compound	symmetry	system	functional	remark	result
aluminum nitride	-	beryllium–hafnium defect pair (Be_Al–Hf_Al), charge state +1, C1 symmetry	r2SCAN	-	average Be–N bond length over 3 bonds to the defect Be 1.709 Å; net μ_spin 1 μB
amorphous In-Ga-Zn-O (In:Ga:Zn = 1:1:4)	-	Ga atom (bonded to 4 O; 3.71 Å from the defect) at interstitial H (charge +1; as a hydroxyl; nearest metals Zn at 2.4 Å, Zn at 2.4 Å, Zn at 2.4 Å, Zn at 2.6 Å and In at 2.7 Å)	r2SCAN	such values missed their lab check; a learned potential made the glass; includes a lasting rearrangement of the glass	NQCC C_Q for Ga-71 -13.2 MHz; EFG asymmetry parameter η 0.60
HZO	Pc	lanthanum–nitrogen defect pair (La_Hf–N_O), ordered alloy, lowest-energy configuration for each charge state	HSE06	not checked against measurements	lowest principal value of the force dipole tensor at defect charge q = 0 (positive when it dilates the crystal) 13.5 eV; second-largest principal component of the elastic dipole tensor for charge state 0 (positive if the defect expands the lattice) 15.9 eV; maximum eigenvalue of the elastic dipole tensor P_ij for q = 0 (positive = expansive) 28.7 eV
amorphous Ga-Zn oxide (Ga:Zn = 1:5)	-	Zn atom (bonded to 4 O at 1.93 to 2.00 Å), defect-free, quenched sample 3	r2SCAN with semicore states	such values missed their lab check; a learned potential made the glass	C_Q(⁶⁷Zn) 26.2 MHz
3C-SiC (F-43m) with Cd on 3.12% of the Si sites (1.5×10²¹ cm⁻³)	-	periodic array of neutral dopants, at the undoped r2SCAN lattice, no spin-orbit coupling	LAK on r2SCAN geometries	not checked against measurements; one dopant per cell can't show mixed charge states	number of free charge carriers in the host bands per impurity atom 0.00
B-containing symmetric tilt CSL boundary Σ13 (320)[001] in fcc-Cu	-	number of solute atoms per unit GB area = 1.45 nm⁻²	PBEsol	the same calculation in r2SCAN missed its lab check	solute segregation energy from its most stable site in bulk Cu to the most favourable segregation site (negative for exothermic segregation) -1.64 eV
an O vacancy near the interface of Al2O3 on In0.5Ga0.5As(110)	-	2.5 Å into the amorphous Al2O3 from interface 2, the lower (110) face of In0.5Ga0.5As against Al2O3, at a site bonded to 3 Al	HISS	one site in one model; one charge is only metastable; includes a wider rearrangement of the stack; not converged with the cell's size; a lower structure may be missing; the same calculation in HSE06 missed its lab check	Fermi level position above the In0.5Ga0.5As VBM where the stable charge state changes between +2 and +1 1.00 eV
silicon	-	gold–sodium defect pair (Au_Si–Na_i), charge -1, spin 1/2, about C1 symmetry, nucleus: Si with 4 Si at 2.36 to 2.37 Å, 3.84 Å from the atom with the most spin	HSE06	the isotropic part lacks core polarization	isotropic part of the ²⁹Si hyperfine tensor -26.8 MHz; ²⁹Si anisotropic hyperfine parameter b (with A∥ = a + 2b) -4.09 MHz
Mo	Im-3m	cleavage through a sheet of Cd on Mo sites in the (100) plane, 2.52 Cd per nm² or 1 per 4 primitive cells of the plane, neutral cell, cut between atomic planes 1.58 Å apart	r2SCAN	r2SCAN probably overstates the clean faces' magnetism	max. atomic magnetic moment (rigid opening displacement δ = 2.2 Å) 0.98 μB; max. atomic magnetic moment (rigid cleavage, fully separated) 1.06 μB
hafnium diboride	P6/mmm	Cl trapped at a vacancy of Hf, chlorine with 4 B and 2 Hf in its coordination shell	r2SCAN	-	lowest of the three local vibrational mode energies of Cl (host atoms fixed) 34 meV; intermediate ħω of the three localized Cl modes in a rigid host lattice 34 meV; highest Cl vibrational frequency ħω in the rigid-lattice approximation 39 meV
rutile titania	-	platinum atom occupying a titanium lattice site, μ_tot(q = +1) = 1 μB, μ_tot(q = 0) = 0 μB	HSE06	depends on the cell's size; the host also self-traps holes; such barriers missed their lab check, and real ones can be far lower	classical hole-capture energy barrier from the crossing of the configuration-coordinate curves, initial charge 0 0.00 eV; hole capture barrier from Marcus theory (initial charge state 0) 0.01 eV
the transition state of the gas-phase oxidative addition IrCp + CH3OH → IrH(CH3O)Cp	-	triplet path	ωB97X-D3(BJ)	-	magnitude of the imaginary wavenumber 1356 cm^-1; Σq_Hirshfeld (atoms of reactant 1) 0.03 e; net spin population (α − β) on the first reactant moiety 1.69